First-principles data

Ta3W2Mo (space group P2/m), (100) facet, 11.2 Å thin film; optB88-vdW; density of electronic states g(E) within roughly 0.2 eV on either side of the Fermi level 0.927 states/eV per atom